Computed values

Q: What does PBEsol ΔSCF on r2SCAN+rVV10 geometries give for a surface O atom (bonded to Si, and to Hf of the adsorbate; 0.3 Å below the adsorbate-free surface's top heavy atom; one of 2 alike) beside the adsorbed product of the step O-H* + O-Hf(OH)3* → (O)2Hf(OH)2* + H2O (earlier: HfCl4 binds at O-H and loses Cl as HCl, then H2O replaces the grafted group's Cl with OH, releasing HCl (three times)) on amorphous SiO<sub>2</sub> surface with OH at an areal density of 4.1 nm⁻² (at a coverage of 0.69/nm²) (remark: its lab check passed, but had no case like this; one small patch, and a learned potential made the glass; the surface is metastable, as it has a lower form; the product may have lower forms)?
A: The core-level O 1s binding energy (from the vacuum level of the adsorbate-free surface, calibrated to one measured line) is 537.22 eV and the core-level O 1s binding-energy shift (relative to the substrate's own line) is -0.94 eV.

Task: estimate the r2SCAN ΔSCF on r2SCAN+rVV10 geometries result for an O atom (in ClMoO2; bonded to Mo, and to Hf of the surface; O-Mo 1.76 Å, O-surface Hf 2.29 Å) of the adsorbed product of the step MoO2Cl2 → MoO2Cl* + Cl* on bare monoclinic HfO2(-111) (coverage 0.76 per nm²) (remark: its lab check passed, but had no case like this; the product may have lower forms).
Answer: core-level O 1s binding energy (from the vacuum level of the adsorbate-free surface, calibrated to one measured line) 536.54 eV, core-level O 1s binding-energy shift (relative to the substrate's own line) 1.05 eV, initial-state part of the O 1s shift (relative to the substrate's own line) 1.37 eV and final-state (screening) part of the O 1s shift (relative to the substrate's own line) -0.32 eV

Task: estimate the r2SCAN ΔSCF on r2SCAN+rVV10 geometries result for an O atom (bonded to C; O-C 1.14 Å; one of 2 alike) of intact adsorbed W(CO)6 on bare MgO(100) (coverage 0.71 per nm²) (remark: its lab check passed, but had no case like this).
Answer: core-level O 1s binding energy (from the vacuum level of the adsorbate-free surface, calibrated to one measured line) 537.89 eV, core-level O 1s binding-energy shift (relative to the substrate's own line) 4.02 eV, initial-state part of the O 1s shift (relative to the substrate's own line) 4.09 eV and final-state (screening) part of the O 1s shift (relative to the substrate's own line) -0.07 eV

Task: estimate the r2SCAN ΔSCF on r2SCAN+rVV10 geometries result for a surface O atom (bonded to H and Zr; accepting an H bond from O; 0.8 Å above the adsorbate-free surface's top heavy atom) beside intact adsorbed iPrOH on monoclinic ZrO<sub>2</sub>(-111) hydroxylated to 4.5 bridged OH groups/nm² (at a coverage of 0.75/nm²) (remark: its lab check passed, but had no case like this; a bond of the surface opens).
Answer: core-level O 1s binding energy (from the vacuum level of the adsorbate-free surface, calibrated to one measured line) 535.81 eV, core-level O 1s binding-energy shift (relative to the substrate's own line) 1.15 eV, initial-state part of the O 1s shift (relative to the substrate's own line) -0.09 eV and final-state (screening) part of the O 1s shift (relative to the substrate's own line) 1.24 eV

Task: estimate the PBEsol ΔSCF on r2SCAN geometries result for an O atom (bonded to 1 Si at 1.63 Å and 1 Ti at 1.89 Å with an angle of 103°; 3.0 Å from the defect's centre; 2.1 Å into the amorphous SiO2 from the electrode's outer plane) at C on O's site (2.7 Å into the amorphous SiO2 from the electrode's outer plane) in a stack of amorphous SiO2 between TiN(001) electrodes with 1.7 more O per nm² (remark: atoms' shifts narrowly missed their lab check; one small model of the interface; atoms move off their sites; the oxide's binding energies are probably too high).
Answer: core-level O 1s binding energy (from the Fermi level, calibrated to one measured line) 530.42 eV

Task: estimate the PBEsol ΔSCF on r2SCAN+rVV10 geometries result for an O atom (bonded to C, and to 2 Ru of the surface) of intact adsorbed butanal on pristine Ru(0001) (at a coverage of 0.99/nm²) (remark: its lab check passed, but had no case like this).
Answer: core-level O 1s binding energy (from the Fermi level, calibrated to one measured line) 531.09 eV

Task: estimate the r2SCAN ΔSCF on r2SCAN+rVV10 geometries result for a surface O atom (bonded to 2 Ga, and to Zn of the adsorbate; 0.4 Å below the adsorbate-free surface's top heavy atom) beside intact adsorbed ZnEt2 on bare, unpassivated amorphous InGaZnO<sub>4</sub> (at a coverage of 0.86/nm²) (remark: its lab check passed, but had no case like this; one small patch, and a learned potential made the glass; at best metastable, as a reacted form is lower).
Answer: core-level O 1s binding energy (from the vacuum level of the adsorbate-free surface, calibrated to one measured line) 536.49 eV, core-level O 1s binding-energy shift (relative to the substrate's own line) 0.45 eV, initial-state part of the O 1s shift (relative to the substrate's own line) 0.31 eV and final-state (screening) part of the O 1s shift (relative to the substrate's own line) 0.14 eV

Task: estimate the LAK ΔSCF on r2SCAN geometries result for an O atom (bonded to 1 Nb at 1.94 Å and 2 Hf at 2.05 to 2.24 Å; bonded to the added Nb; 4.3 Å into the monoclinic HfO2(010) from the electrode's outer plane) at Nb on Hf's site (2.9 Å into the monoclinic HfO2(010) from the electrode's outer plane) in a stack of O-enriched TiN(001)/monoclinic HfO<sub>2</sub>(010)/TiN(001) heterostructure (O excess of 3.7 nm⁻²) (remark: atoms' shifts narrowly missed their lab check; one small model of the interface; the oxide's binding energies are probably too high).
Answer: core-level O 1s binding energy (from the Fermi level, calibrated to one measured line) 530.53 eV

Task: estimate the r2SCAN ΔSCF on r2SCAN+rVV10 geometries result for an O atom (bonded to H and C, and to Si of the surface) of intact adsorbed iPrOH on bare CoSi2(111), ending in a Si-Co-Si trilayer (coverage 0.91 per nm²) (remark: its lab check passed, but had no case like this).
Answer: core-level O 1s binding energy (from the Fermi level, calibrated to one measured line) 534.02 eV

Task: estimate the r2SCAN ΔSCF on r2SCAN+rVV10 geometries result for an O atom (bonded to C and Zr; one of 4 alike) of gaseous tetraethoxozirconium (Zr(OEt)4) (molecule in vacuo) (remark: its lab check passed, but lacked some of these elements).
Answer: core-level O 1s binding energy (from the vacuum level, calibrated to one measured line) 536.50 eV, core-level O 1s binding-energy shift (relative to O bonded to 2 H in gaseous H2O) -3.40 eV, initial-state part of the O 1s shift (relative to O bonded to 2 H in gaseous H2O) -0.84 eV and final-state (screening) part of the O 1s shift (relative to O bonded to 2 H in gaseous H2O) -2.56 eV

Q: What does RPBE ΔSCF on r2SCAN+rVV10 geometries give for an O atom (bonded to C, and to Ti of the surface) of intact adsorbed butanal on clean TiN(100) slab (at a coverage of 0.86/nm²) (remark: its lab check passed, but had no case like this)?
A: The core-level O 1s binding energy (from the Fermi level, calibrated to one measured line) is 530.49 eV.

Task: estimate the r2SCAN ΔSCF on r2SCAN+rVV10 geometries result for an O atom (bonded to C, and to Mo of the surface) of intact adsorbed RuCpEt(CO)2 on pristine Mo(110) (at a coverage of 0.89/nm²) (remark: its lab check passed, but had no case like this).
Answer: core-level O 1s binding energy (from the Fermi level, calibrated to one measured line) 530.89 eV

Task: estimate the HSE06 ΔSCF on r2SCAN+rVV10 geometries result for a surface O atom (bonded to H and 3 Al; donating an H bond to O; 1.3 Å below the surface's top heavy atom; one of 5 alike) of OH-terminated α-Al<sub>2</sub>O<sub>3</sub>(1-102) with terminal and bridging OH densities of 4.1 and 4.1 nm⁻², respectively.
Answer: core-level O 1s binding energy (from the vacuum level, calibrated to one measured line) 537.20 eV and core-level O 1s binding-energy shift (relative to the substrate's own line) 1.44 eV

Task: estimate the r2SCAN ΔSCF on r2SCAN+rVV10 geometries result for an O atom (bonded to C; 4.1 Å above the adsorbate-free surface's top heavy atom) of intact adsorbed Mo(CO)6 on unpassivated silicon (100) in the p(2×2) tilted-dimer structure (at a coverage of 0.85/nm²) (remark: its lab check passed, but had no case like this; at best metastable, as a reacted form is lower; less sure, as electrons probably drifted into a level that the hole pulls down).
Answer: core-level O 1s binding energy (from the vacuum level of the adsorbate-free surface, calibrated to one measured line) 538.92 eV

Task: estimate the PBEsol ΔSCF on r2SCAN+rVV10 geometries result for an O atom (bonded to H and C) of gaseous propionic acid (EtCOOH) (molecule in vacuo).
Answer: core-level O 1s binding energy (from the vacuum level, calibrated to one measured line) 540.01 eV and core-level O 1s binding-energy shift (relative to O bonded to 2 H in gaseous H2O) 0.11 eV

Task: estimate the PBEsol ΔSCF on r2SCAN+rVV10 geometries result for a surface O atom (bonded to In, and to Mo of the adsorbate; 0.8 Å above the adsorbate-free surface's top heavy atom) beside the adsorbed product of the step O-H* + MoO2Cl2 → O-MoO2Cl* + HCl on hydroxyl-terminated bixbyite In<sub>2</sub>O<sub>3</sub>(111) with 3.4 bridging OH groups per square nanometer (at a coverage of 0.56/nm²) (remark: its lab check passed, but had no case like this; the product may have lower forms; less sure, as electrons probably drifted into a level that the hole pulls down).
Answer: core-level O 1s binding energy (from the vacuum level of the adsorbate-free surface, calibrated to one measured line) 535.98 eV and core-level O 1s binding-energy shift (relative to the substrate's own line) 1.92 eV

Task: estimate the LAK ΔSCF on r2SCAN geometries result for an added O atom (bonded to 2 Hf at 2.04 to 2.09 Å and 1 Ti at 2.41 Å; 2.1 Å into the monoclinic HfO2(001) from the electrode's outer plane) at interstitial O (2.1 Å into the monoclinic HfO2(001) from the electrode's outer plane) in a stack of monoclinic HfO2(001) between Ti3AlC(001) electrodes (remark: atoms' shifts narrowly missed their lab check; one small model of the interface; includes a wider rearrangement of the stack; the stack's own moments are left out; the oxide's binding energies are probably too high).
Answer: core-level O 1s binding energy (from the Fermi level, calibrated to one measured line) 530.41 eV

Q: What does r2SCAN ΔSCF on r2SCAN+rVV10 geometries give for a surface O atom (bonded to 3 Zn, and to Zn of the adsorbate; level with the adsorbate-free surface's top heavy atom) beside the adsorbed product of the step O-H* + ZnEt2 → O-ZnEt* + C2H6 on hydroxylated (0001) slab of wurtzite ZnO (bridging OH: 5.6 nm⁻²) (at a coverage of 0.92/nm²) (remark: its lab check passed, but had no case like this; the slab has an unscreened polarization field; the slab's own field lowers the top's lines by roughly 0.2 eV against the substrate's; the product may have lower forms)?
A: The core-level O 1s binding energy (from the vacuum level of the adsorbate-free surface, calibrated to one measured line) is 532.57 eV, the core-level O 1s binding-energy shift (relative to the substrate's own line) is -0.71 eV and the initial-state part of the O 1s shift (relative to the substrate's own line) is -0.59 eV.

Task: estimate the PBEsol ΔSCF on r2SCAN+rVV10 geometries result for an O atom (in C2H3O; bonded to C, and to 3 Ta of the surface) of reacted acetic acid (split into C2H3O (on Ta) and OH (on Ta)) on pristine Ta(110) (at a coverage of 0.81/nm²) (remark: other products may be lower).
Answer: core-level O 1s binding energy (from the Fermi level, calibrated to one measured line) 532.26 eV

Task: estimate the PBEsol ΔSCF on r2SCAN+rVV10 geometries result for a surface O atom (bonded to H, and to Si of the adsorbate; 2.0 Å above the adsorbate-free surface's top heavy atom) beside reacted SiH2I2 (split into HISi (on Ir and O), OH (with O from the slab, with no bond to the surface) and I (on Ir)) on Ir(111)-(2×2)-O (θ = 1/4, fcc sites) (at a coverage of 0.98/nm²) (remark: its lab check passed, but had no case like this; other products may be lower).
Answer: core-level O 1s binding energy (from the Fermi level, calibrated to one measured line) 531.51 eV

Task: estimate the r2SCAN ΔSCF on r2SCAN+rVV10 geometries result for a surface O atom (bonded to 4 La; 2.3 Å below the surface's top heavy atom) of fluorinated hexagonal La2O3(0001), with 15.0 F per nm² (remark: its lab check passed, but had no case like this; one of several forms of this termination; the surface is metastable, as it has a lower form; a little less sure, as it converged slowly).
Answer: core-level O 1s binding energy (from the vacuum level, calibrated to one measured line) 534.58 eV